Simulation summary

When TiScC2 in #166 is calculated with r²SCAN, the ρ_calc is 4.28 g/cc, the decomposition energy (negative if stable) is 157 meV atom⁻¹, the cohesive energy (E_coh) is 6.62 eV/atom and the density of states at the Fermi energy is 0.44 per eV per atom.
We ran r²SCAN on lanthanum oxyhydroxide in #31 and found that its ρ_calc is 5.40 g/cc, its decomposition energy (negative if stable) is 32 meV atom⁻¹ and its cohesive energy (E_coh) is 5.73 eV/atom. Experimentally, LaO(OH) (monoclinic, P21/m) has a density of 5360 kg/m³.
When AlReMo2Si5 in #107 is calculated with r²SCAN, the ρ_calc is 7.51 g/cc, the decomposition energy (negative if stable) is 12 meV atom⁻¹, the cohesive energy (E_coh) is 5.56 eV/atom and the density of states at the Fermi energy is 0.06 per eV per atom.
We ran r2SCAN+rVV10 on BaBr2F in C2/m and found that its ρ_calc is 4.78 g/cc, its decomposition energy (negative if stable) is 29 meV atom⁻¹ and its cohesive energy (E_coh) is 4.10 eV/atom.
When NiCaO2 in #227 is calculated with r2SCAN+U, the ρ_calc is 4.87 g/cc and the decomposition energy (negative if stable) is 65 meV atom⁻¹.
We ran r2SCAN+rVV10 on lithium hexafluorostannate in #162 and found that its ρ_calc is 4.36 g/cc, its decomposition energy (negative if stable) is -82 meV atom⁻¹ and its cohesive energy (E_coh) is 4.37 eV/atom.
When Sb5Te4 in #164 is calculated with r²SCAN, the ρ_calc is 6.30 g/cc, the decomposition energy (negative if stable) is 49 meV atom⁻¹, the cohesive energy (E_coh) is 2.47 eV/atom and the density of states at the Fermi energy is 0.32 per eV per atom.
We ran r²SCAN on Al2YAsSe6 in #1 and found that its ρ_calc is 4.20 g/cc, its decomposition energy (negative if stable) is 34 meV atom⁻¹ and its cohesive energy (E_coh) is 3.99 eV/atom.
When AlScMgO4 in #11 is calculated with r²SCAN, the ρ_calc is 3.52 g/cc and the cohesive energy (E_coh) is 6.35 eV/atom.
We ran r2SCAN+rVV10 on Be2B3P7O24 in #21 and found that its ρ_calc is 2.18 g/cc, its decomposition energy (negative if stable) is 39 meV atom⁻¹ and its cohesive energy (E_coh) is 5.82 eV/atom.
When BeP2O4F4 in #15 is calculated with r²SCAN, the ρ_calc is 2.37 g/cc, the decomposition energy (negative if stable) is -37 meV atom⁻¹ and the cohesive energy (E_coh) is 5.07 eV/atom.
When Rh3K2S6 in #162 is calculated with r²SCAN, the ρ_calc is 4.02 g/cc and the decomposition energy (negative if stable) is 22 meV atom⁻¹.
We ran r²SCAN on LiCaB in Pnma and found that its ρ_calc is 1.52 g/cc, its cohesive energy (E_coh) is 3.33 eV/atom and its density of states at the Fermi energy is 0.437 per eV per atom.
We ran r2SCAN+rVV10 on rock salt lanthanum arsenide in #225 and found that its ρ_calc is 6.03 g/cc, its decomposition energy (negative if stable) is -270 meV atom⁻¹, its cohesive energy (E_coh) is 5.47 eV/atom and its density of states at the Fermi energy is 0.02 per eV per atom. Experimentally, LaAs (Fm-3m) has a cohesive energy of 1039 kJ/mol (heats of formation).
When titanium nitride fluoride in #129 is calculated with r2SCAN+D4, the ρ_calc is 3.95 g/cc and the density of states at the Fermi energy is 0.033 per eV per atom.
When Mg3Nd2O2Br8 in #164 is calculated with r²SCAN, the ρ_calc is 4.28 g/cc and the decomposition energy (negative if stable) is 28 meV atom⁻¹.
We ran r2SCAN+U on Li3MoF6 in R32 and found that its ρ_calc is 3.56 g/cc and its decomposition energy (negative if stable) is 109 meV atom⁻¹.
When Mg4LiSb3 in #166 is calculated with r2SCAN+rVV10, the ρ_calc is 3.86 g/cc and the cohesive energy (E_coh) is 2.71 eV/atom.
When ScO(OH) in R3m is calculated with r2SCAN+rVV10, the ρ_calc is 3.11 g/cc, the decomposition energy (negative if stable) is 45 meV atom⁻¹ and the cohesive energy (E_coh) is 5.88 eV/atom. When ScO(OH) (orthorhombic, Cmcm) is measured, the density is 3020 kg/m³.
We ran vdW-DF3-opt2 on Th2CSb in #166 and found that its ρ_calc is 10.06 g/cc, its decomposition energy (negative if stable) is 81 meV atom⁻¹ and its density of states at the Fermi energy is 0.82 per eV per atom.
We ran PBE on SnZr3N in #194 and found that its ρ_calc is 7.22 g/cc, its decomposition energy (negative if stable) is 98 meV atom⁻¹, its cohesive energy (E_coh) is 6.32 eV/atom and its density of states at the Fermi energy is 1.10 per eV per atom.
When RbLiO in P63/mmc is calculated with r²SCAN, the ρ_calc is 3.92 g/cc, the decomposition energy (negative if stable) is 122 meV atom⁻¹ and the cohesive energy (E_coh) is 3.12 eV/atom.
We ran r²SCAN on Sc2MgRe in Fm-3m and found that its ρ_calc is 6.61 g/cc, its decomposition energy (negative if stable) is 155 meV atom⁻¹, its cohesive energy (E_coh) is 4.33 eV/atom and its density of states at the Fermi energy is 0.93 per eV per atom.
We ran r2SCAN+rVV10 on La2P in R-3m and found that its ρ_calc is 5.01 g/cc, its decomposition energy (negative if stable) is 87 meV atom⁻¹, its cohesive energy (E_coh) is 5.13 eV/atom and its density of states at the Fermi energy is 0.60 per eV per atom.